Calculated properties

formula & symmetry & theory & net moment [μB/atom] \\
\hline
Sr4CaO5 (strontium calcium oxide) & No. 87 & HSE06 hybrid DFT & 0.00 \\